## HfNbInC (P-3m1, No. 164)
SevenNet-0 (machine-learned potential) results
V/N: 17.0 Å³ per atom